First-principles data

Task: estimate the SOGGA result for the Ba4Sr4Ca5 (101) surface (space group I4/m) (thickness t = 16.5 Å).
Answer: theoretical band gap 0.00 eV